Be–Ti pair (neutral atoms, isolated), lowest electronic state found, head-on collision, by centre-of-mass energy
functional: scalar-relativistic r2SCAN
remark: not checked against measurements; r2SCAN's free Ti atom has a configuration that isn't the lowest in CCSD(T)
turning-point distance for a collision energy of 1 eV: 1.697 Å
turning-point distance for a collision energy of 3 eV: 1.503 Å
turning-point distance for a collision energy of 10 eV: 1.150 Å
turning-point distance for a collision energy of 30 eV: 0.914 Å
turning-point distance for a collision energy of 100 eV: 0.678 Å

α-cristobalite SiO<sub>2</sub>(101) surface with 4.9 single silanol groups per nm², Se atom (in Cl2HHfSe; bonded to H and Hf; accepting an H bond from O) of the adsorbed product of the step O-HfCl3* + H2Se → O-HfCl2(SeH)* + HCl (earlier: HfCl4 binds at O-H and loses Cl as HCl), coverage 0.61 per nm²
functional: r2SCAN+rVV10
remark: the product may have lower forms
d_Se-H: 1.47 Å
d_Se-Hf: 2.61 Å
H···acceptor distance of the hydrogen bond accepted from O: 2.35 Å
z coordinate relative to the highest non-hydrogen atom of the slab without adsorbate: 1.9 Å

an extra Pb atom in organosilicate glass (SiCOH) with two methyl groups to three Si, charge +1, mean over cells
functional: DD-PBE0 on r2SCAN geometries
remark: not checked against measurements; the glass is a bond-switching model
ΔE‡ for 10 Å migration from the lowest-energy site: 0.83 eV

cubic TiN (Fm-3m), V<sub>Ti</sub> migration, self-diffusion, rich limits set by the pure elements or spontaneous vacancies, ignoring other compounds
functional: RPBE on r2SCAN geometries
remark: the same calculation in r2SCAN missed its lab check; diffusion in real samples may be far faster
E<sub>a</sub> for diffusion, equilibrium c<sub>v</sub>, Ti-rich: 5.29 eV
E<sub>a</sub> for diffusion, equilibrium c<sub>v</sub>, N-rich: 3.53 eV